1. Ti_In defect near the interface between amorphous HfO2 and the amorphous In2O3 beneath it, 3.0 Å into the amorphous In2O3 from interface 1: HSE06 hybrid DFT (remark: one site in one model; a metastable level; the glass itself may hold the carrier; this method missed its lab check) (+3/+2) charge transition level above the VBM of amorphous In2O3 1.94 eV, (+2/+1) charge transition level above the VBM of amorphous In2O3 0.92 eV